{"formula": "Rb2PbCl4", "sg": "C2/m", "xc": "DFT-PBEsol", "volume per atom [A^3/atom]": 31.7}